First-principles data

[PBE+U] Sr4CoWO8 (space group Cmmm): highest spin magnetic moment among all atomic sites = 2.710 μB
[r²SCAN] YSc2InN4 (space group I-4m2), -0.75% biaxial strain in the (001) plane (remark: doubtful): low-frequency dielectric constant = 58
[rVV10] GePtS2Se2 (space group P2/m): calculated Eg = 0.2 eV
[rSCAN] CoCu2Sn (space group P-6m2) (remark: not the ground state; doubtful: the run may have ended in a false, metastable or unconverged electronic or spin state): magnetization M = 0.5 Bohr magnetons per atom
[PBE] Ti2Mo2C3Si (space group P63/mmc), -2.4% biaxial strain in the (0001) plane, other dimensions held: DOS near EF (about ±0.4 eV) = 0.449 states/eV per atom, strain energy = 24.21 meV atom⁻¹, avg. in-plane stress (+ = tension) = -14.50 GPa
[PET-OMAD-S (machine-learned potential)] KLaTi2O6 (space group Pmm2), +2.4% uniaxial strain along [001]: atomic volume = 12 Å3/atom
[PBEsol] ThNi2 (space group Fd-3m): ρ = 12.36 g cm⁻³, mean NN distance = 2.698 Å, lattice constant a = 7.215 Å, Ni-site bond length averaged over the 6 nearest neighbours = 2.551 Å
[WC] BaPbSn2O6 (space group P4/mmm): average electron effective mass = 0.20 m₀
[MACE-MPA-0+D3(BJ) (machine-learned potential)] MgZnSi2O6 (space group R3): ΔHf = -2.7 eV atom⁻¹
[PW91] Sc2In3YN6 (space group Cm): average electron effective mass = 0.20 m₀
[GW (G0W0@PBE)] Mg2SSe (space group P3m1), at 1 GPa: calculated minimum direct band gap = 4.270 eV
[SCAN] Bi2FeAlO6 (space group R3): highest spin magnetic moment among all atomic sites = 4.106 μB
[PBE] Dy2Co7B3 (space group P6/mmm): ΔHf = -0.4 eV atom⁻¹
[PBEsol+U] CaTiO3 (space group R3m): calculated minimum direct band gap = 3.212 eV; vs measured: CaTiO3 (orthorhombic perovskite, Pnma): smallest direct gap = 3.5 eV (Gamma-Gamma, approximate)
[LDA] Li2TaAsO6 (space group R3) (remark: doubtful: it includes the strain energy of another functional's geometry): ΔHf = -2.5 eV atom⁻¹
[LDA] LiHf5 (space group P-62m): DOS near EF (about ±0.2 eV) = 1.154 states/eV per atom
[MACE-MPA-0 (machine-learned potential)] Mg6ZnSe7 (space group R-3m): C44 = 35.99 GPa
[r²SCAN] WSTe (space group R3m), +2.25% shear strain between [0001] and [1-100]: calculated Eg = 0.6 eV
[SevenNet-0 (machine-learned potential)] Cd2Zn3O5 (space group R3m): atomic volume = 14 Å3/atom
[LDA] GaBSb2 (space group R3m), on the lattice of InBSb2: DOS near EF (about ±0.2 eV) = 0.084 states/eV per atom
[MACE-MPA-0 (machine-learned potential)] HfWAg2S4 (space group P3m1), at 1 GPa: atomic volume = 19 Å3/atom
[LDA] Cu2NI (space group I-4m2), at 4 GPa: atomic volume = 18 Å3/atom
[PBEsol] δ-titanium nitride: C44 = 169.6 GPa, Poisson's ratio νH in the Hill approximation = 0.229, polycrystalline longitudinal sound velocity = 10.18 km s⁻¹, transverse acoustic velocity vT in polycrystalline form = 6.034 km s⁻¹, Debye temperature ΘD from the average sound velocity = 945.1 K; vs measured: C44 = 170 GPa (cubic), Poisson's ratio = 0.222 (ceramic, hot isostatically pressed at 180 MPa, about 99.3% dense, vibrating discs), longitudinal speed of sound = 9.4 km/s (Brillouin scattering), transverse speed of sound = 5.72 km/s (Brillouin scattering), Debye temperature = 636 K (rock-salt (B1))
[PBE] TaNb3N4 (space group R-3m), at 4 GPa: dilatation ΔV/V = -1.242 %